First-principles data

| formula | space group | case | method | remark | result |
|---|---|---|---|---|---|
| NiCuAl<sub>3</sub> | No. 156 | - | r2SCAN | doubtful: it includes the strain energy of another functional's geometry | formation energy -0.45 eV per atom |
| CsBiO<sub>3</sub> | No. 221 | uniaxial [001] strain of -2.4% | LDA | - | volume 16.1 Å³ per atom |